Computed values

## decomposition of SiH3N(CH3)2* into SiH2N(CH3)2* and H* over Si-terminated C54 TiSi2(111) with N(CH3)2 preadsorbed at 3.7 × 10¹⁴ cm⁻², 1.36 nm² cell
harmonic transition-state theory on r2SCAN+rVV10//rev-vdW-DF2 results
remark: the same calculation in rev-vdW-DF2 missed its lab check on clean surfaces' barriers; the layer rearranges into a higher form than its reference, and a lower one may exist; any barrier to entering the layer is left out; may be too fast, as any rise to the separated fragments isn't counted
common logarithm of the reaction probability per surface collision from the gas phase at 300 °C, layer blocking not included: -7.4

## splitting of surface-bound SiH2Cl2 into adsorbed SiH2Cl and one chlorine adatom on the silicon-terminated (10-12) face of TaSi2 precovered with 17.7 tantalum atoms per square nanometer, 1.53 nm² cell
harmonic transition-state theory on optB88-vdW//rev-vdW-DF2 results
remark: the same calculation in rev-vdW-DF2 missed its lab check on clean surfaces' barriers; the layer has a lower arrangement that the search missed; the surface itself rearranges; further bonds break past the saddle
log10 of the reaction probability per gas-surface collision at 300 °C: 0.0

## reaction Rh(C2H4)2(acac)* → Rh(C2H4)(acac)* + C2H4* on Rh(111) precovered with 7.6 CO per nm², 1.57 nm² cell, acac: acetylacetonate
harmonic transition-state theory on optB88-vdW//rev-vdW-DF2 results
remark: the same calculation in rev-vdW-DF2 missed its lab check on clean surfaces' barriers; the barrier may be far too high, as the path may not begin at the reactant's lowest pose; a lower path may have been missed; any barrier to entering the layer is left out; no saddle was found on the path; may be too fast, as any rise to the separated fragments isn't counted
common logarithm of the reaction probability per surface collision from the gas phase at 300 °C, layer blocking not included: 0.0

## the reaction Ru(cod)(CO)3* → Ru(cyclo[CCH2CH2CHCHCH2CH2CH])(CO)3* + H* on Ru(0001) precovered with 10.1 H per nm², 1.59 nm² cell, cod: 1,5-cyclooctadiene
harmonic transition-state theory on optB88-vdW//rev-vdW-DF2 results
remark: the same calculation in rev-vdW-DF2 missed its lab check on clean surfaces' barriers; the barrier may be far too high, as the path may not begin at the reactant's lowest pose; the search may have missed a lower arrangement of the layer; only an estimate, as no saddle converged; may be too fast, as any rise to the separated fragments isn't counted
common logarithm of the reaction probability per surface collision from the gas phase at 300 °C, layer blocking not included: 0.0